Computed values

We ran r²SCAN+rVV10 on the band of the Si-H stretch of SiH bonded to two C and Si (one mode per cell) at the reacting site before the step C2H2(g) → C2H2* (at the two atoms of one dimer (bare Si and bare Si)) on otherwise H-covered 3C-SiC(001)-2×1 (computational cell 1.5 nm² in area) and found that its harmonic frequency ω is 2214 cm^-1, its anharmonic wavenumber estimated from a Morse potential is 2135 cm^-1 and its ν̃_harm with H replaced by ²H is 1592 cm^-1.
We ran GGA-PBEsol on the band of the Ge-O stretch of OH bonded to Ge and Hf (one mode per cell) at the reacting site after the step O-H* + HfCl4 → O-HfCl3* + HCl on OH/H-terminated Ge(100)-(2×1) (one of each per dimer, all OH on the same side of the dimer row) (computational cell 1.3 nm² in area) (remark: the product may have lower forms) and found that its harmonic frequency ω is 502 cm^-1.
We ran r²SCAN+rVV10 on the band of the rock of SiH3 bonded to Ge (2 modes per cell) at the reacting site before the step SiH3* → SiH* + H2(g) (at two bonded surface atoms (Ge-SiH3 and Ge-H)) on otherwise hydrogen-covered silicon (110) face (computational cell 1.3 nm² in area) and found that its intensity-weighted ⟨ν̃_harm⟩ is 511 cm^-1 and its ν̃_harm with H replaced by ²H is 380 cm^-1.
When a complex of substitutional C on the Si site and substitutional Al on the Si site in β-Si3N4 (charge 0, C1 symmetry, local vibrational mode: the 3rd highest of 3, mostly of atoms other than the defect's C, in a phonon gap) is calculated with r2SCAN meta-GGA (remark: its lab check passed, but had no case like this; may lie within the host's longitudinal optical band), the harmonic frequency ω is 760 cm^-1 and the harmonic frequency with ¹³C substituted for ¹²C at the defect C atom is 759 cm^-1.